At the PBEsol level, Cd2SSe (R-3m, rhombohedral) shows a volume per atom of 21.0 Å3/atom.